Computed values

compound	symmetry	method	remark	formation energy from the elements [eV per atom]
AuGaTe2	I-42d, tetragonal	SOGGA	-	-0.14
LiAgHgSiSe3Te	P1	r2SCAN+rVV10	doubtful: it includes the strain energy of another functional's geometry	-0.49
LaAgPt2Zn2	Cccm, orthorhombic	r2SCAN+SOC	-	-0.67
Hf2SnGeO8	I-4m2, tetragonal	r2SCAN+D3(BJ)-ATM	-	-2.70